Simulation summary

When AlB2-type ZrB2 (space group P6/mmm, No. 191) ((11-20) plane strained biaxially by -0.8%) is calculated with r2SCAN meta-GGA (remark: without LO-TO splitting), the maximum zone-center phonon frequency (no LO-TO splitting) is 799 cm⁻¹.
When AlWHfC (space group P-6m2, No. 187) is calculated with DFT (PBEsol) (remark: without LO-TO splitting), the maximum zone-center phonon frequency (no LO-TO splitting) is 674 cm⁻¹.